Calculated properties

formula  space group  functional  result
MnFePt6  P4/mmm  r²SCAN  imaginary part of the interband dielectric function at 0.5 eV 48; imaginary part of the interband dielectric function at 0.75 eV 47; imaginary part of the interband dielectric function at 1 eV 40; imaginary part of the interband dielectric function at 1.25 eV 37; imaginary part of the interband dielectric function at 1.5 eV 37; imaginary part of the interband dielectric function at 2 eV 31
hexagonal PtHf2P2  P63/mmc, no. 194  r²SCAN  imaginary part of the interband dielectric function at 3 eV 15; imaginary part of the interband dielectric function at 5 eV 8.9
tetragonal AlInPd2Ni2Hf2  P-4m2, no. 115  r²SCAN  imaginary part of the interband dielectric function at 0.5 eV 52; imaginary part of the interband dielectric function at 0.75 eV 40; imaginary part of the interband dielectric function at 1 eV 40; imaginary part of the interband dielectric function at 1.25 eV 21; imaginary part of the interband dielectric function at 1.5 eV 13; imaginary part of the interband dielectric function at 2 eV 11
orthorhombic GaMg2Ge  Amm2, no. 38  r²SCAN  imaginary part of the interband dielectric function at 3 eV 34; imaginary part of the interband dielectric function at 5 eV 5.8
monoclinic Al3Ga2Ag8  C2/m, no. 12  r²SCAN  imaginary part of the interband dielectric function at 0.5 eV 93; imaginary part of the interband dielectric function at 0.75 eV 60; imaginary part of the interband dielectric function at 1 eV 42; imaginary part of the interband dielectric function at 1.25 eV 39; imaginary part of the interband dielectric function at 1.5 eV 33; imaginary part of the interband dielectric function at 2 eV 25
Ba2PdSn3  Fmmm  r²SCAN  imaginary part of the interband dielectric function at 0.5 eV 30; imaginary part of the interband dielectric function at 0.75 eV 23; imaginary part of the interband dielectric function at 1 eV 18; imaginary part of the interband dielectric function at 1.25 eV 14; imaginary part of the interband dielectric function at 1.5 eV 13; imaginary part of the interband dielectric function at 2 eV 11
orthorhombic Pt3Ge2  Pnma, no. 62  r²SCAN  imaginary part of the interband dielectric function at 0.5 eV 61; imaginary part of the interband dielectric function at 0.75 eV 48; imaginary part of the interband dielectric function at 1 eV 40; imaginary part of the interband dielectric function at 1.25 eV 31; imaginary part of the interband dielectric function at 1.5 eV 25; imaginary part of the interband dielectric function at 2 eV 19
orthorhombic Sn2AuSb2  Pbam, no. 55  r2SCAN+rVV10  imaginary part of the interband dielectric function at 0.5 eV 124; imaginary part of the interband dielectric function at 0.75 eV 81; imaginary part of the interband dielectric function at 1 eV 62; imaginary part of the interband dielectric function at 1.25 eV 46; imaginary part of the interband dielectric function at 1.5 eV 38; imaginary part of the interband dielectric function at 2 eV 28
orthorhombic GaMg6Si2  Immm, no. 71  r²SCAN  imaginary part of the interband dielectric function at 0.5 eV 95; imaginary part of the interband dielectric function at 0.75 eV 61; imaginary part of the interband dielectric function at 1 eV 44; imaginary part of the interband dielectric function at 1.25 eV 38; imaginary part of the interband dielectric function at 1.5 eV 37; imaginary part of the interband dielectric function at 2 eV 26
tetragonal ZnIr4Ca2Si3  P-4m2, no. 115  r²SCAN  imaginary part of the interband dielectric function at 3 eV 11; imaginary part of the interband dielectric function at 5 eV 5.7
monoclinic Ag2Sr3Ge4  C2/m, no. 12  r²SCAN  imaginary part of the interband dielectric function at 3 eV 11; imaginary part of the interband dielectric function at 5 eV 6.0
monoclinic In2Mg3Ca2  C2/m, no. 12  r²SCAN  imaginary part of the interband dielectric function at 3 eV 7.7; imaginary part of the interband dielectric function at 5 eV 3.3
tetragonal AlPt5Ti  P4/mmm, no. 123  r²SCAN  imaginary part of the interband dielectric function at 3 eV 25; imaginary part of the interband dielectric function at 5 eV 6.4
Ca5Cu2Au  I4/mcm  r²SCAN  imaginary part of the interband dielectric function at 3 eV 3.3; imaginary part of the interband dielectric function at 5 eV 3.5
rhombohedral ZnAg2MgY4  R-3m, no. 166  r²SCAN  imaginary part of the interband dielectric function at 0.5 eV 43; imaginary part of the interband dielectric function at 0.75 eV 29; imaginary part of the interband dielectric function at 1 eV 24; imaginary part of the interband dielectric function at 1.25 eV 16; imaginary part of the interband dielectric function at 1.5 eV 13; imaginary part of the interband dielectric function at 2 eV 12
orthorhombic Ir2Rh3Y2B4  Fmmm, no. 69  r²SCAN  imaginary part of the interband dielectric function at 3 eV 12; imaginary part of the interband dielectric function at 5 eV 8.8
orthorhombic ZnNb3C  Cmcm, no. 63  r²SCAN  imaginary part of the interband dielectric function at 0.5 eV 39; imaginary part of the interband dielectric function at 0.75 eV 36; imaginary part of the interband dielectric function at 1 eV 34; imaginary part of the interband dielectric function at 1.25 eV 27; imaginary part of the interband dielectric function at 1.5 eV 26; imaginary part of the interband dielectric function at 2 eV 22
tetragonal Ga6ZnHf  P4/mmm, no. 123  r²SCAN  imaginary part of the interband dielectric function at 0.5 eV 149; imaginary part of the interband dielectric function at 0.75 eV 92; imaginary part of the interband dielectric function at 1 eV 106; imaginary part of the interband dielectric function at 1.25 eV 65; imaginary part of the interband dielectric function at 1.5 eV 58; imaginary part of the interband dielectric function at 2 eV 40
Pd5AuBi2  Pmma  r²SCAN  imaginary part of the interband dielectric function at 0.5 eV 75; imaginary part of the interband dielectric function at 0.75 eV 44; imaginary part of the interband dielectric function at 1 eV 31; imaginary part of the interband dielectric function at 1.25 eV 25; imaginary part of the interband dielectric function at 1.5 eV 23; imaginary part of the interband dielectric function at 2 eV 18
monoclinic Y6SbTe5  C2/m, no. 12  r2SCAN+rVV10  imaginary part of the interband dielectric function at 0.5 eV 16; imaginary part of the interband dielectric function at 0.75 eV 4.0; imaginary part of the interband dielectric function at 1 eV 2.2; imaginary part of the interband dielectric function at 1.25 eV 1.8; imaginary part of the interband dielectric function at 1.5 eV 1.7; imaginary part of the interband dielectric function at 2 eV 2.3
tetragonal BiYSr  I4/mmm, no. 139  r2SCAN+rVV10  imaginary part of the interband dielectric function at 3 eV 13; imaginary part of the interband dielectric function at 5 eV 7.7
orthorhombic AuPd5Nb6  Immm, no. 71  r²SCAN  imaginary part of the interband dielectric function at 3 eV 15; imaginary part of the interband dielectric function at 5 eV 11
Y2NbNi9  P4/mmm  r²SCAN  imaginary part of the interband dielectric function at 3 eV 24; imaginary part of the interband dielectric function at 5 eV 6.5
rhombohedral AgRh3Mg4  R-3m, no. 166  r²SCAN  imaginary part of the interband dielectric function at 3 eV 8.1; imaginary part of the interband dielectric function at 5 eV 3.7